First-principles data

[HSE06] CsCdVBr6 (space group C2): size of the largest magnetic moment inside any vanadium atomic sphere = 1.84 μ_B
[HSE06] C4H18Cl2CuN10O2 (space group P-1, triclinic): size of the largest magnetic moment inside any copper atomic sphere = 0.71 μ_B
[HSE06] FeGaF6 (space group R-3, rhombohedral): size of the largest magnetic moment inside any iron atomic sphere = 4.15 μ_B
[HSE06] V5W3O20 (space group P1, triclinic): size of the largest magnetic moment inside any vanadium atomic sphere = 0.70 μ_B, size of the largest magnetic moment inside any oxygen atomic sphere = 0.11 μ_B
[HSE06] Ca2TaWO6 (space group P21/m, monoclinic): size of the largest magnetic moment inside any tungsten atomic sphere = 1.27 μ_B
[HSE06] FeAlO4 (space group I41md, tetragonal): size of the largest magnetic moment inside any iron atomic sphere = 2.58 μ_B
[HSE06] CrHfTiO6 (space group P42nm, tetragonal): size of the largest magnetic moment inside any chromium atomic sphere = 1.74 μ_B
[HSE06] Ac3Al2MoO9 (space group P-3m1, trigonal): size of the largest magnetic moment inside any molybdenum atomic sphere = 1.58 μ_B
[HSE06] Fe2(TeO3)Cl2 (space group P21/m, monoclinic): size of the largest magnetic moment inside any iron atomic sphere = 3.42 μ_B